Simulation summary

- ScAl3O6 [P2, no. 3]: r2SCAN meta-GGA net magnetic moment μ 0.0 μB per atom
- RbNi(CN)2Cl [I4/mmm]: r2SCAN meta-GGA net magnetic moment μ 0.0 μB per atom
- RbNbO2 [P63/mmc, no. 194]: r²SCAN+rVV10 net magnetic moment μ 0.0 μB per atom
- CaGe [Cmcm]: r2SCAN meta-GGA net magnetic moment μ 0.0 μB per atom